DFT results

formula & symmetry & functional & average volume per atom [Å³ per atom] \\
\hline
LiCdCoF6 & C2/c & PBE+U & 12.5 \\